Within r2SCAN+rVV10, monoclinic Rh<sub>2</sub>BiSb (P2<sub>1</sub>/m) is found to have an energy of formation of -0.37 eV per atom.
Within r²SCAN, hexagonal Ti<sub>4</sub>Ta<sub>2</sub>C<sub>4</sub>As<sub>3</sub> (P-6m2) is found to have an energy of formation of -0.83 eV per atom.